According to GGA-PBEsol, the (110) rock-salt SrS surface in Fm-3m, #225 (thickness t = 8.4 Å) has a surface formation energy of 0.87 J m⁻².
At the HISS level, CoNi3Al4 in Cmmm, #65 shows a density of electronic states g(E) within roughly 0.4 eV on either side of the Fermi level of 0.195 states/eV per atom, a spin polarization ratio near the Fermi energy of 4.51 % and a maximum site-projected spin moment of 1.542 Bohr magnetons.
According to HSE, Pb2SnMgTe4 in P-1, #2 has a lattice constant a of 4.473 angstrom, a lattice parameter b of 7.748 angstrom, a unit cell dimension c of 7.784 angstrom, a crystal density of 6.965 g/cc, a ⟨dNN⟩ of 3.085 angstrom and an average distance from Te to its 6 nearest neighbors of 3.172 angstrom.
According to GGA-PBEsol, AuCu6In in P-6m2, #187 has a density of electronic states g(E) within roughly 0.4 eV on either side of the Fermi level of 0.270 states/eV per atom.
According to HSE, the S_P defect (next to 1 Al and 3 Ga) in Ga2AlBP4 in P3m1, #156 (substitution level 1/16) has a calculated E_gap (HOMO-LUMO) of 0.000 eV.
At the GGA-PBEsol level, the Ga_Au× defect in ZrAuGaSn in Pmmm, #47 (vs. pure elements, 32 atoms/cell) (remark: doubtful) shows a ΔEf of 0.28 eV.
At the r²SCAN+D3(BJ) level, TiPtSe3Te in Cm, #8 shows a lattice constant a of 6.460 angstrom, a lattice parameter b of 3.729 angstrom, a unit cell dimension c of 11.43 angstrom, a crystal density of 7.328 g/cc, a ⟨dNN⟩ of 2.576 angstrom and an average distance from Ti to its 6 nearest neighbors of 2.593 angstrom.
At the HSE level, Mg2NbRh4In in P4/mmm shows a density of electronic states g(E) within roughly 0.4 eV on either side of the Fermi level of 0.224 states/eV per atom.
At the r²SCAN level, In substituting for Si in Rh2CuSi in P4/mmm (1 in 8) shows a ΔE_sub of 2.00 eV.
At the GGA-PBEsol level, a (001) film of In2Se (about 9 Å thick, with Li for the outermost In) shows a density of electronic states g(E) within roughly 0.2 eV on either side of the Fermi level of 0.116 states/eV per atom.
At the r²SCAN level, the (110) Ti3Ru2 surface in P4/mmm, #123 (thickness t = 6.5 Å) shows a surface formation energy of 2.53 J m⁻².
According to r²SCAN, CaPb3Ag4Bi4 in Cm, #8 (remark: doubtful: it includes the strain energy of another functional's geometry) has a formation energy from the elements of -0.10 eV atom⁻¹.
At the PBEsol+SOC level, Os4Ga in I4/m shows a density of electronic states g(E) within roughly 0.4 eV on either side of the Fermi level of 0.938 states/eV per atom.
According to PET-OMat-S (machine-learned potential), Ir substituting for V in V3Co in Pm-3n (1 in 24) has a ΔE_sub of -0.89 eV.
At the HSE level, the (11-20) InSnSb surface in P3m1, #156 (thickness t = 4.3 Å) (remark: doubtful) shows a calculated lowest direct bandgap of 0.575 eV.
According to r²SCAN, the S_O defect (next to 2 Sc, 1 V and 1 Zn) in ScZnVO4 in Imma, #74 (substitution level 1/16) has a spin polarization ratio near the Fermi energy of 99.96 %, a M_tot per cell of 8 Bohr magnetons and a maximum site-projected spin moment of 1.666 Bohr magnetons.
At the r²SCAN level, the Pb_Na defect in CsRbNa2Se2 in P4mm, #99 (substitution level 1/8) shows a M_tot per cell of 1 Bohr magnetons and a maximum site-projected spin moment of 0.271 Bohr magnetons.
According to AM05+U, LaIrAl3 in I4mm has a density of electronic states g(E) within roughly 0.4 eV on either side of the Fermi level of 0.611 states/eV per atom.
According to HSE, the (10-11) surface of LaYO3 in P6/mmm (16.2 Å film) has a calculated lowest direct bandgap of 3.413 eV.
According to LDA, the V_N× defect in MgHf4InN2 in P-6m2, #187 (vs. pure elements, 32 atoms/cell) (remark: doubtful: it includes the strain energy of another functional's geometry) has a ΔEf of 5.46 eV.
According to HSE03, the Si_i× defect in Ca2TiPt3Si4 in P-4m2, #115 (simulation box of 30 atoms) has a density of electronic states g(E) within roughly 0.4 eV on either side of the Fermi level of 0.377 states/eV per atom.
At the PBEsol+DMFT level, Na2PbMnCl6 in R3, #146 shows a maximum long-time d-shell magnetic moment in the paramagnetic phase of 4.870 Bohr magnetons and an instantaneous d-shell moment (maximum over sites) of 4.884 Bohr magnetons.
According to r²SCAN, V5RuFe4 in P4/mmm, #123 (remark: doubtful; without LO-TO splitting) has a highest-frequency Γ mode without LO–TO splitting of 297 cm⁻¹.
At the GGA-PBEsol level, the V_Cl× defect (site 1 of 2) in Na2LiIrCl6 in R3, #146 (simulation box of 40 atoms) shows a calculated widest DOS gap near the Fermi level EF of 1.002 eV and a calculated E_gap (HOMO-LUMO) of 1.002 eV.